DFT results

The reaction O-H* + SnMe4 → O-SnMe3* + CH4 (first ligand exchange) on α-cristobalite SiO2(101) with 4.9 single silanols per nm² (1.63 nm² cell) was studied in HSE06-D3(BJ)//r2SCAN+rVV10, where its vacuum-aligned lowest empty level of the slab after reaction and purge of any gaseous product equals -1.08 eV.